First-principles data

DFT (PBEsol) gives Cu4BeZnGe2Se6Te2 (Pm, monoclinic) a heat of formation of -0.27 eV atom⁻¹. BEEF-vdW predicts that Ag3BiSe4 (Pmn21, orthorhombic) has a D(E) averaged from about 0.4 eV below to about 0.4 eV above EF of 0.563 states/eV per atom. DFT (PBEsol) predicts that TiNb2Co8Al (Fmm2, orthorhombic) has a heat of formation of -0.29 eV atom⁻¹. hybrid DFT (HSE06) gives a (100) slab of BaMgBi2 (P4/nmm, tetragonal) (4.7 Å film) a VBM depth below vacuum of 3.35 eV.